According to r2SCAN+U+rVV10 shifted to the HSE06 gap, Cs2CaCrI6 [C2/m] has a calculated absorption onset relative to the band gap of 0.10 eV, an E_onset (direct absorption, α = 10/μm) of 5.14 eV, an optical absorption coefficient for vertical transitions at a wavelength of 589 nm of 0.00 per μm and a limiting efficiency of a 0.5-micrometre-thick solar cell based on the direct absorption spectrum of 7.5 %.
According to r²SCAN, PdVS2 [R3m] has a volume of 15.7 Å3/atom.
At the r²SCAN level, IrPt2B2 [C2/m] shows a R(450 nm) of 47 %, a R(550 nm) of 49 %, a R(633 nm) of 52 % and a R(650 nm) of 53 %.
According to r²SCAN, BaAgIn5 [P4/mmm] has an absorption cross section per unit volume of a small sphere in water from 400 to 700 nm of 16 μm²/μm³ and an absorption cross section per unit volume of a small sphere in water from 700 to 1350 nm of 2.8 μm²/μm³.